Computed values

Q: What does HSE06 on r2SCAN geometries give for InAs (indium arsenide) in F-43m (stretched along [111] with all other stress components relaxed to a constant 8 GPa hydrostatic pressure, stress and strain in excess of their hydrostatic values) (remark: on a coarse k-mesh that may miss the band edges)?
A: The band gap (at r2SCAN's highest stress) is 0.00 eV.

Task: estimate the HSE06 on r2SCAN geometries result for HfO₂ (hafnium oxide) in Pca2₁ (polar orthorhombic cell, lattice parameters b < c < a, shear along [100] on (001), other stresses fully relaxed) (remark: on a coarse k-mesh that may miss the band edges).
Answer: band gap (at r2SCAN's highest stress) 6.08 eV

Task: estimate the r²SCAN result for BP (boron phosphide) in F-43m (pure shear stress on the (111) plane in the [1-10] direction) (remark: on a coarse k-mesh that may miss the band edges).
Answer: band gap (at r2SCAN's highest stress) 0.00 eV

Q: What does r²SCAN give for brittle cleavage on a (111) plane containing an interstitial hydrogen layer in C (carbon) in Fd-3m (H coverage 9.12 atoms nm⁻² or 1 per 2 primitive 1×1 cells, no net cell charge, cleavage through a 1.54 Å interlayer gap) (remark: the guests' form in the crystal is probably only metastable; on a k-mesh that may miss the band edges)?
A: The calculated band gap (at a rigid opening of 2.2 Å) is 0.96 eV.

Q: What does HSE06 on r2SCAN geometries give for Ga₂O₃ (gallium oxide) in C2/m (prototype: β-Ga2O3, cell: b < c < a, beta = 104°, compression ∥ [001], other σ_ij = 0) (remark: past the first instability in r2SCAN; on a coarse k-mesh that may miss the band edges)?
A: The band gap (at r2SCAN's highest stress) is 1.36 eV.

Task: estimate the r²SCAN result for cleavage along the (100) plane of CdSe (cadmium selenide) in F-43m (interlayer spacing 1.53 Å at the cut, Se termination on one face and Cd on the other) (remark: on a k-mesh that may miss the band edges).
Answer: calculated band gap (at a rigid opening of 1.05 Å) 0.00 eV, calculated band gap (at a rigid opening of 1.4 Å) 0.00 eV, calculated band gap (at a rigid opening of 1.9 Å) 0.00 eV, calculated band gap (at a rigid opening of 2.6 Å) 0.00 eV and calculated band gap (at a rigid opening of 3.6 Å) 0.00 eV

Q: What does HSE06 on r2SCAN geometries give for SiC (silicon carbide) in P6₃mc (polytype 6H, tensile axis [10-10], other σ_ij = 0) (remark: on a coarse k-mesh that may miss the band edges)?
A: The band gap (at r2SCAN's highest stress) is 2.02 eV.

Q: What does HSE06 on r2SCAN geometries give for NaCl (sodium chloride) in Fm-3m (pure shear stress on the (110) plane in the [1-10] direction) (remark: past the first instability in r2SCAN; on a coarse k-mesh that may miss the band edges)?
A: The band gap (at r2SCAN's highest stress) is 6.22 eV.

Q: What does r²SCAN give for an ordered alloy with Sc on 1 of 6 Ga sites in GaN in P63mc (wurtzite structure, neutral Ga5ScN6 cell of symmetry P31m, in shear on (10-10) along [-12-10], other stresses relaxed) (remark: on a k-mesh that may miss the band edges)?
A: The calculated band gap (from the highest filled to the lowest empty level, so zero if the guest adds carriers, at 17.5% shear strain) is 2.15 eV, the calculated band gap (from the highest filled to the lowest empty level, so zero if the guest adds carriers, at 21% shear strain) is 2.03 eV, the calculated band gap (from the highest filled to the lowest empty level, so zero if the guest adds carriers, at 24.5% shear strain) is 1.93 eV, the calculated band gap (from the highest filled to the lowest empty level, so zero if the guest adds carriers, at 26.3% shear strain) is 1.88 eV, the calculated band gap (from the highest filled to the lowest empty level, so zero if the guest adds carriers, at 28% shear strain) is 1.84 eV and the calculated band gap (from the highest filled to the lowest empty level, so zero if the guest adds carriers, at 29.8% shear strain) is 1.81 eV.